Simulation summary

Formula & System & Functional & Magnetic moment of the Co impurity [Bohr magnetons] \\
\hline
Co-decorated Σ3(112)/[1-10] STGB in fcc-Rh & substitutional (Rh replaced), solute loading 1.41 atoms per nm² & GGA-PBEsol & 1.58 \\